Computed values

compound & symmetry & system & method & harmonic wavenumber for a supercell of 64 lattice sites with single-k-point sampling [cm⁻¹] \\
\hline
diamond cubic Si & Fd-3m & Se on Si's site next to interstitial H, charge +1, C3v symmetry, local vibrational mode: the 2nd highest of 2, a bend or wag of H across its bond to Si, 2-fold degenerate & RPBE at r2SCAN's lattice & 771 \\